Simulation summary

Within r²SCAN, yttrium and tantalum co-doped tetragonal-phase HfO2 (P42/nmc), at 6.25% and 6.25% of cation sites, respectively (on a (001) polar-phase template at 0% epitaxial strain, in its own energetically favored orientation, one Hf28Y2Ta2O64 quasirandom configuration) (remark: the same calculation in r2SCAN+rVV10 missed its lab check; the tetragonal cell is distorted, and is tetragonal only on average; linear only in small fields) is found to have a mean static dielectric constant at fixed strain of 40.7, a clamped out-of-plane static dielectric constant with the c axis lying in the film plane of 58.1, a minimum principal value of the static relative permittivity tensor at fixed strain of 19.7, a median principal value of the static relative permittivity tensor, constant strain of 42.8 and a largest eigenvalue of the static dielectric tensor at fixed strain of 59.7.
Within r²SCAN on r²SCAN+rVV10 geometries, the reaction Si-OH + HCl → Si-Cl + H2O of one molecule with one Si-OH bond in amorphous SiO2 with one OH group per six Si atoms (Si36O75H6 model) (local environment of one typical 1.62 Å bond: 4 O around the attacked Si, 1 H and 1 Si on the leaving O, whose remaining bond makes 115° with that bond) (remark: the same calculation in r2SCAN+rVV10 missed its lab check on reaction energies; the glass is a bond-switching model) is found to have a reaction energy (relative to the gas-phase molecule and pristine glass, by-product in the gas phase, negative if exothermic) of 0.39 eV.